Computed values

When Sr7H12Cl2 [P-6] is calculated with r²SCAN, the H 1s PDOS per atom integrated over occupied states is 1.6, the normalized first moment of the occupied H 1s projected density of states about the VBM is -0.87 eV, the Cl 3p PDOS per atom integrated over occupied states is 5.8 and the normalized first moment of the occupied Cl 3p projected density of states about the VBM is -3.23 eV.